Calculated properties

compound & symmetry & method & result \\
\hline
C$_{14}$H$_{10}$N$_2$ & P2$_1$/c & r²SCAN+D3(BJ) & minimum first-shell coordination distance d$_{min}$ of C 1.080 Å; longest center-to-vertex distance in the C coordination polyhedron 1.435 Å \\
Mg3La3Pt2Li & P-62m & r2SCAN & mass density 6.682 g/cm³; average nearest-neighbor distance 2.968 Å; a 7.845 Å; unit-cell edge length c 4.135 Å; mean Li-site bond distance (CN = 6) 2.829 Å \\